Calculated properties

Y3Zn2Ga7 in Cmmm by r2SCAN meta-GGA => plasma frequency ω_p 4.77 eV, RMS Fermi velocity 6.68 ×10⁵ m/s, resistivity–mean free path product (ρλ) 15.3 ×10⁻¹⁶ Ω m², lowest free-carrier plasma energy 3.37 eV, highest plasma frequency ω_p in any direction 5.47 eV, ρλ product along the best axis 12.4 ×10⁻¹⁶ Ω m²
Ca-Pt-Au-Ga compound Ca2Pt4AuGa3 in P-4m2, tetragonal by r2SCAN meta-GGA => plasma frequency ω_p 4.41 eV, RMS Fermi velocity 6.41 ×10⁵ m/s, resistivity–mean free path product (ρλ) 16.7 ×10⁻¹⁶ Ω m², lowest free-carrier plasma energy 4.23 eV, highest plasma frequency ω_p in any direction 4.75 eV, ρλ product along the best axis 14.6 ×10⁻¹⁶ Ω m²
silver tin selenide AgSn2Se4 in Fd-3m, cubic by r²SCAN+rVV10 => plasma frequency ω_p 3.02 eV, RMS Fermi velocity 4.51 ×10⁵ m/s, resistivity–mean free path product (ρλ) 25.7 ×10⁻¹⁶ Ω m²
Y-Sn-Bi compound Y4SnBi3 in Pm-3m, cubic by r²SCAN+rVV10 => plasma frequency ω_p 3.18 eV, RMS Fermi velocity 6.68 ×10⁵ m/s, resistivity–mean free path product (ρλ) 33.0 ×10⁻¹⁶ Ω m²
Hf-Pd-Au compound HfPd5Au6 in Immm, orthorhombic by r2SCAN meta-GGA => plasma frequency ω_p 4.30 eV, RMS Fermi velocity 5.44 ×10⁵ m/s, resistivity–mean free path product (ρλ) 15.6 ×10⁻¹⁶ Ω m², lowest free-carrier plasma energy 4.17 eV, highest plasma frequency ω_p in any direction 4.51 eV, ρλ product along the best axis 14.2 ×10⁻¹⁶ Ω m²
LaMgZn2Al in I-4m2 by r2SCAN meta-GGA => plasma frequency ω_p 4.60 eV, RMS Fermi velocity 6.02 ×10⁵ m/s, resistivity–mean free path product (ρλ) 14.9 ×10⁻¹⁶ Ω m², lowest free-carrier plasma energy 4.59 eV, highest plasma frequency ω_p in any direction 4.62 eV, ρλ product along the best axis 14.6 ×10⁻¹⁶ Ω m²
SrLaMgIn in P4mm by r2SCAN meta-GGA => plasma frequency ω_p 2.74 eV, RMS Fermi velocity 3.84 ×10⁵ m/s, resistivity–mean free path product (ρλ) 27.3 ×10⁻¹⁶ Ω m², lowest free-carrier plasma energy 2.43 eV, highest plasma frequency ω_p in any direction 2.88 eV, ρλ product along the best axis 25.1 ×10⁻¹⁶ Ω m²
Y-Mg-Ni-Pd compound YMgNiPd in F-43m, cubic by r2SCAN meta-GGA => plasma frequency ω_p 5.94 eV, RMS Fermi velocity 6.39 ×10⁵ m/s, resistivity–mean free path product (ρλ) 9.28 ×10⁻¹⁶ Ω m²
Nb-Ni-Pt compound NbNi3Pt4 in I4/mmm, tetragonal by r2SCAN meta-GGA => plasma frequency ω_p 2.91 eV, RMS Fermi velocity 2.67 ×10⁵ m/s, resistivity–mean free path product (ρλ) 17.3 ×10⁻¹⁶ Ω m², lowest free-carrier plasma energy 2.45 eV, highest plasma frequency ω_p in any direction 3.11 eV, ρλ product along the best axis 15.4 ×10⁻¹⁶ Ω m²
Ba3O2F in Immm, orthorhombic by r2SCAN meta-GGA => plasma frequency ω_p 3.84 eV, RMS Fermi velocity 6.74 ×10⁵ m/s, resistivity–mean free path product (ρλ) 23.0 ×10⁻¹⁶ Ω m², lowest free-carrier plasma energy 3.54 eV, highest plasma frequency ω_p in any direction 4.02 eV, ρλ product along the best axis 21.0 ×10⁻¹⁶ Ω m²
gallium telluride Ga2Te3 in Cm, monoclinic by r²SCAN+rVV10 => plasma frequency ω_p 2.28 eV, RMS Fermi velocity 5.15 ×10⁵ m/s, resistivity–mean free path product (ρλ) 50.2 ×10⁻¹⁶ Ω m², lowest free-carrier plasma energy 0.41 eV, highest plasma frequency ω_p in any direction 3.88 eV, ρλ product along the best axis 17.4 ×10⁻¹⁶ Ω m²
Ca7Sn3O2 in Cmmm by r2SCAN meta-GGA => plasma frequency ω_p 1.89 eV, RMS Fermi velocity 3.01 ×10⁵ m/s, resistivity–mean free path product (ρλ) 45.2 ×10⁻¹⁶ Ω m², lowest free-carrier plasma energy 1.25 eV, highest plasma frequency ω_p in any direction 2.55 eV, ρλ product along the best axis 22.9 ×10⁻¹⁶ Ω m²